Computed values

formula; symmetry; method; mean plasma frequency [eV]
PdAu4In2; I4/mmm; r2SCAN, from the Fermi surface; 6.69
RuPt₃; P4/nmm, tetragonal; r2SCAN, from the Fermi surface; 6.83
Na₂Ba₂In; P4/mbm, tetragonal; r2SCAN, from the Fermi surface; 1.99
MgNi2Sn; Fm-3m; r2SCAN+rVV10, from the Fermi surface; 6.58
Li₃Ni₄Cu; Pmna, orthorhombic; r2SCAN, from the Fermi surface; 3.66
NiRh₂Se₄; C2/m, monoclinic; r2SCAN+rVV10, from the Fermi surface; 1.66
YRh₂Si; Fm3̄m, cubic; r2SCAN, from the Fermi surface; 4.17
Sc₅AsSe₅; C2/m, monoclinic; r2SCAN+rVV10, from the Fermi surface; 3.45
InTa₂Se₄; P6̄m2, hexagonal; r2SCAN, from the Fermi surface; 2.13
Cu₂HfGa; Fm3̄m, cubic; r2SCAN, from the Fermi surface; 5.97
Sc₃NCl₃; R3̄, rhombohedral; r2SCAN+rVV10, from the Fermi surface; 1.90
ScNi; Pm3̄m, cubic; r2SCAN, from the Fermi surface; 6.58
InSn₃Te₄; P4/mmm, tetragonal; r2SCAN+rVV10, from the Fermi surface; 2.58
Y₃C₂; P3̄m1, trigonal; r2SCAN, from the Fermi surface; 2.16
AuSb; P6₃/mmc, hexagonal; r2SCAN, from the Fermi surface; 8.00
Mo₄Ru; R3̄m, rhombohedral; r2SCAN, from the Fermi surface; 6.43